DD-r²SCANH run on As7 Ga8 Sb1 (Pm), iron on the gallium site (site 3 of 8), on 1 of 16 sublattice sites finished: net μ_spin per cell = 3 μ_B, maximum site-projected spin moment = 3.279 μ_B
r²SCAN run on Ni1 Rh4 Sb3 Sr2 (P-4m2), neutral missing strontium atom, 30 atoms/cell (remark: doubtful) finished: net μ_spin per cell = 2.724 μ_B
HLE17 run on AgC4N3 (Ima2), Hf substituting for Ag, 1 in 4 (remark: doubtful: the run may have ended in a false, metastable or unconverged electronic or spin state) finished: net μ_spin per cell = 1.069 μ_B, maximum site-projected spin moment = 0.387 μ_B
HSE06 run on La2 O1 Y2 (P4/mmm), gadolinium on the yttrium site (14-fold site), on 1 of 12 sublattice sites finished: net μ_spin per cell = 7.228 μ_B, maximum site-projected spin moment = 7.116 μ_B
HISS run on K2 Li1 Sb1 (Cmcm), zinc on the lithium site, on 1 of 8 sublattice sites (remark: doubtful) finished: net μ_spin per cell = 0.500 μ_B, maximum site-projected spin moment = 0.042 μ_B
LDA run on stannic sulfide (I41/amd), arsenic on the sulfur site, on 1 of 16 sublattice sites (remark: doubtful) finished: net μ_spin per cell = 0.333 μ_B, maximum site-projected spin moment = 0.062 μ_B
r²SCAN+rVV10 run on Mo3 Se6 Ta1 Te2 (P3m1), antimony on the molybdenum site (site 2 of 3), on 1 of 9 sublattice sites (remark: doubtful) finished: net μ_spin per cell = 1.974 μ_B
r²SCAN+rVV10 run on In3PAs2 (Pm), Fe substituting for In (site 3 of 6), 16.7% Fe (remark: doubtful: the moment doesn't fit the electron count, so bands are partly filled on this k-mesh) finished: net μ_spin per cell = 4.127 μ_B, maximum site-projected spin moment = 3.411 μ_B
PBEsol run on Lu2Sn2O7 (Fd-3m), Dy substituting for Lu, 1 in 8 finished: net μ_spin per cell = 5 μ_B, maximum site-projected spin moment = 4.832 μ_B
LAK run on orthorhombic calcium difluoride, rhodium on the calcium site, on 1 of 8 sublattice sites finished: net μ_spin per cell = 3 μ_B, maximum site-projected spin moment = 2.549 μ_B
LDA run on As1 Cr1 Se1 (Pca21), neutral selenium on the chromium site, 24 atoms/cell finished: net μ_spin per cell = 20 μ_B, maximum site-projected spin moment = 3.260 μ_B
TASK run on wurtzite-derived beryllium silicon nitride, rhenium on the silicon site, on 1 of 8 sublattice sites finished: net μ_spin per cell = 1.005 μ_B, maximum site-projected spin moment = 0.847 μ_B
PBEsol run on F6 Li1 Rb2 V1 (Fm-3m), cobalt on the vanadium site, on 1 of 4 sublattice sites finished: net μ_spin per cell = 8.451 μ_B, maximum site-projected spin moment = 2.683 μ_B
MGGAC run on Ge1 Si6 Sn1 (Pmm2), neutral missing silicon atom (site 3 of 6), 32 atoms/cell finished: net μ_spin per cell = 0.001 μ_B, maximum site-projected spin moment = 0.001 μ_B
LAK run on ilmenite magnesium titanium trioxide, silver on the titanium site, on 1 of 8 sublattice sites finished: net μ_spin per cell = 1 μ_B, maximum site-projected spin moment = 0.350 μ_B
rVV10+U run on LaVO4 (P21/c), P substituting for O (site 2 of 4), 1 in 16 finished: net μ_spin per cell = 1 μ_B, maximum site-projected spin moment = 0.845 μ_B
WC run on Al8 N1 P7 (P-4m2), neutral missing nitrogen atom, 64 atoms/cell (remark: doubtful) finished: net μ_spin per cell = 0.496 μ_B, maximum site-projected spin moment = 0.048 μ_B
r²SCAN+D3(BJ)-ATM run on Br5 Cs2 F1 Re1 (I4mm), neutral missing bromine atom (site 1 of 2), 36 atoms/cell (remark: not the ground state) finished: net μ_spin per cell = 13 μ_B, maximum site-projected spin moment = 2.255 μ_B
r²SCAN+D3(BJ) run on Cd1 Hg4 S8 Zn3 (P3m1), neutral missing mercury atom (site 2 of 4), 48 atoms/cell (remark: doubtful: the moment doesn't fit the electron count, so bands are partly filled on this k-mesh) finished: net μ_spin per cell = 0.657 μ_B, maximum site-projected spin moment = 0.105 μ_B
WC run on Ba1 F5 Y1 (P4/mmm), neutral missing yttrium atom, 28 atoms/cell finished: net μ_spin per cell = 3 μ_B, maximum site-projected spin moment = 0.308 μ_B
HSE06 run on WMo4S4Se6, Br substituting for Se (site 1 of 6) in a sheet, 1 in 12 (remark: doubtful) finished: net μ_spin per cell = 1 μ_B, maximum site-projected spin moment = 0.362 μ_B
rMGGAC run on MgHN (Ama2), C substituting for N, 1 in 16 finished: net μ_spin per cell = 1 μ_B, maximum site-projected spin moment = 0.375 μ_B
r²SCAN run on Zr3TiO8 (P-43m), N substituting for O (4-fold site), 6.25% N finished: net μ_spin per cell = 1 μ_B, maximum site-projected spin moment = 0.490 μ_B
PBEsol run on sillimanite (Al2SiO5), nickel on the aluminum site (6-fold site), on 1 of 8 sublattice sites finished: net μ_spin per cell = 1 μ_B, maximum site-projected spin moment = 0.782 μ_B
mBEEF run on wurtzite zinc monoselenide, rhenium on the zinc site, on 1 of 24 sublattice sites finished: net μ_spin per cell = 1 μ_B, maximum site-projected spin moment = 0.660 μ_B
SOGGA run on Zn4S3Te (Amm2), Sb substituting for Te, 1 in 4 (remark: doubtful) finished: net μ_spin per cell = 0.258 μ_B, maximum site-projected spin moment = 0.050 μ_B
r²SCAN run on wolframite-type zinc molybdenum oxide, tin on the molybdenum site, on 1 of 4 sublattice sites finished: net μ_spin per cell = 2 μ_B, maximum site-projected spin moment = 0.733 μ_B
r²SCAN+D3(BJ) run on Bi1 O6 Sc1 Zn2 (R3), indium on the zinc site (site 2 of 2), on 1 of 8 sublattice sites (remark: doubtful) finished: net μ_spin per cell = 0.333 μ_B, maximum site-projected spin moment = 0.017 μ_B
LDA run on InAl3P3As (Cm), neutral In vacancy, 48-atom cell (remark: doubtful: the moment doesn't fit the electron count, so bands are partly filled on this k-mesh) finished: net μ_spin per cell = 1.834 μ_B, maximum site-projected spin moment = 0.613 μ_B
r²SCAN+D4 run on silicon(IV) sulfide (P21/c), bismuth on the sulfur site (site 2 of 2), on 1 of 24 sublattice sites finished: net μ_spin per cell = 1 μ_B, maximum site-projected spin moment = 0.324 μ_B
PBEsol+SOC run on zinc telluride (P6422), rhenium on the zinc site, on 1 of 12 sublattice sites (remark: doubtful: the moment doesn't fit the electron count, so bands are partly filled on this k-mesh) finished: net μ_spin per cell = 0.736 μ_B, maximum site-projected spin moment = 0.541 μ_B, magnitude of the largest atomic orbital magnetic moment = 0.144 μ_B
PBEsol run on orthorhombic copper metagermanate, palladium on the germanium site, 12.5% Pd doping (remark: not the ground state) finished: net μ_spin per cell = 4 μ_B, maximum site-projected spin moment = 0.683 μ_B